compound & symmetry & system & functional & remark & result \\
\hline
ordered W0.5Mo0.5S2 & P-6m2, hexagonal & point defect S_W×, 24-atom cell, from the pure elements & LAK & doubtful: it includes the strain energy of another functional's geometry & defect formation energy 6.55 eV \\
Ag2RhCl6 & R-3, rhombohedral & atomically thin sheet, 2 layers & HSE06+D3(BJ) & - & electronic density of states near the Fermi level (within about 0.2 eV) 1.048 states/eV per atom \\
Fe6PtNi2 & C2/m, monoclinic & (001) face, 10.5 Å film & hybrid DFT (HSE06) & - & magnetization M 2.28 μB/atom \\
Pt3B2 & R-3c, rhombohedral & (10-10) face, 5.1 Å film & r2SCAN+SOC & - & WF 4.94 eV \\
PbN3Br & Pnma & (010) surface, 8.4 Å film & HISS & - & computed band gap 4.10 eV \\
Zr3Au2Al & I41/amd, tetragonal & point defect Al_Au×, 48-atom cell, from the pure elements & PET-OMAD-S (machine-learned potential) & - & defect formation energy -0.04 eV \\
NiAuSn4 & P4/mmm & - & PBEsol+DMFT & - & largest paramagnetic-state d-shell local moment at long times 0.035 μ_B; maximum equal-time d-shell moment 0.953 μ_B; mass enhancement m*/m 1.074 \\
ordered In0.5Al0.5Sb & R3m, rhombohedral & point defect V_In× (site 2 of 2), 32-atom cell, from the pure elements & vdW-DF2 & doubtful: it includes the strain energy of another functional's geometry & defect formation energy 0.22 eV \\